Calculations on a neutral O monovacancy (V_{O}) (next to 1 Ge) in HfGeZrTiO8 (space group C2, #5) (24-atom cell, from the pure elements) with PBEsol (remark: doubtful: it relaxed to a cell whose proportions differ from the given one's by over 8%) yield a formation energy of 3.97 eV. Calculations on a neutral S vacancy in Zn2SSe (space group P3m1) (36-atom cell, from the pure elements) with PBEsol yield a formation energy of 3.82 eV. With PBE, we obtain for neutral Si on the N site (Si_{N}) in Hf4SiCN2 (space group C2/m, #12) (24-atom cell, from the pure elements) a formation energy of 3.39 eV. Calculations on a neutral O interstitial in beta-Si3N4 (space group P63/m) (28-atom cell, N-rich) with PBE+D3(BJ) (remark: doubtful: it includes the strain energy of another functional's geometry) yield a formation energy of 1.54 eV. Calculations on a neutral Bi-on-Te antisite (next to 2 Bi and 1 Sb) in a sheet of BiSbTe3 (20-atom cell, from the pure elements) with PBEsol yield a formation energy of 1.03 eV. With PBEsol, we obtain for a neutral La monovacancy (V_{La}) in LaCuOSe (space group P4/nmm, #129) (32-atom cell, from the pure elements) a formation energy of 8.63 eV. With PBE, we obtain for a neutral C interstitial in Nb2CN (space group Pmmn) (32-atom cell, from the pure elements) (remark: doubtful: it includes the strain energy of another functional's geometry) a formation energy of 4.83 eV. Calculations on a neutral native O interstitial (O_{i}) in ilmenite-type MnSnO3 (space group R-3, #148) (40-atom cell, from the pure elements) with PBE yield a formation energy of 1.90 eV. Calculations on neutral K on the Ag site (K_{Ag}) in potassium lithium silver iodide KLiAgI3 (space group Pmm2, #25) (24-atom cell, from the pure elements) with SevenNet-l3i5+D3(BJ) (machine-learned potential) yield a formation energy of -2.05 eV. With r2SCAN, we obtain for a neutral F monovacancy (V_{F}) in matlockite-type BaFCl (space group P4/nmm, #129) (24-atom cell, from the pure elements) a formation energy of 6.71 eV. With r2SCAN+D3(BJ)-ATM, we obtain for a neutral Cd monovacancy (V_{Cd}) in scandium cadmium indium oxide ScCdInO4 (space group R3m, #160) (49-atom cell, from the pure elements) a formation energy of 6.10 eV. Calculations on a neutral H interstitial in Bi2SO5 (space group Aem2) (32-atom cell, from the pure elements) with vdW-DF-cx (remark: doubtful: it includes the strain energy of another functional's geometry) yield a formation energy of 2.20 eV. With optB86b-vdW, we obtain for a neutral O monovacancy (V_{O}) (site 4 of 4) in tungsten ruthenium oxide WRu3O8 (space group Pmmm, #47) (24-atom cell, from the pure elements) (remark: doubtful: it includes the strain energy of another functional's geometry) a formation energy of 4.73 eV. With MACE-MPA-0+D3(BJ) (machine-learned potential), we obtain for a neutral Br monovacancy (V_{Br}) (site 2 of 3) in Ta2Br5Cl3 (space group Cm, #8) (30-atom cell, from the pure elements) a formation energy of 2.44 eV. Calculations on a neutral native O interstitial (O_{i}) in Mg2H2O3 (space group P-3m1, #164) (28-atom cell, from the pure elements) with SevenNet-l3i5+D3(BJ) (machine-learned potential) yield a formation energy of 1.50 eV. Calculations on neutral S on the W site (S_{W}) in a sheet of tungsten molybdenum sulfide WMoS4 (36-atom cell, from the pure elements) with PBE yield a formation energy of 6.03 eV. With PBEsol, we obtain for a neutral Al-on-In antisite in InGaAl2O6 (space group R3) (40-atom cell, from the pure elements) a formation energy of -3.47 eV. With rev-vdW-DF2, we obtain for a neutral Al vacancy (next to 6 Al and 6 Nb) in HfNb3Al2C2 (space group P3m1) (32-atom cell, from the pure elements) (remark: doubtful: it includes the strain energy of another functional's geometry) a formation energy of 3.14 eV. With MACE-MPA-0 (machine-learned potential), we obtain for neutral Ge on the Si site (Ge_{Si}) in MoGeSi (space group I4mm, #107) (27-atom cell, from the pure elements) a formation energy of 0.57 eV. Calculations on the neutral vacancy (V_{Si}) in 2H-Si (36-atom cell, from the pure elements) with modified Tersoff (force field) yield a formation energy of 2.82 eV. Experimentally, Si (Fd-3m) has a vacancy formation energy of 3.95 eV (single crystal, from unified metal diffusion and crystal growth defect data). With MACE-MPA-0 (machine-learned potential), we obtain for a neutral C monovacancy (V_{C}) in Si3C (space group P-4m2, #115) (under +1.2% of biaxial strain in the (001) plane, 32-atom cell, C-rich) (remark: doubtful) a formation energy of 0.67 eV. With PBE, we obtain for a neutral B monovacancy (V_{B}) (next to 3 N and 1 P) in B2NP (space group R3m, #160) (28-atom cell, from the pure elements) (remark: doubtful: it includes the strain energy of another functional's geometry) a formation energy of 1.04 eV. Calculations on a neutral Si vacancy in GeSiO4 (space group C2221) (24-atom cell, from the pure elements) with PBE yield a formation energy of 14.37 eV. Calculations on neutral In on the Ga site (In_{Ga}) in indium gallium aluminum nitride In2GaAlN4 (space group P3m1, #156) (32-atom cell, from the pure elements) with r2SCAN (remark: doubtful: it includes the strain energy of another functional's geometry) yield a formation energy of 0.90 eV.